Computed values

Compound & Symmetry & Method & Result \\
\hline
Cu$_4$NiAl$_5$ & P4/mmm, #123 & PET-OMat-S (machine-learned potential) & elastic constant C44 64.25 GPa; Poisson's ratio (Hill average) 0.395 \\
CdHg5SSe5 & P3m1 & DFT-PBEsol & elastic constant C44 12.02 GPa; Poisson's ratio (Hill average) 0.377; longitudinal speed of sound in a polycrystal 3.071 km/s; transverse speed of sound in a polycrystal 1.363 km/s; elastic Debye temperature 150.2 K \\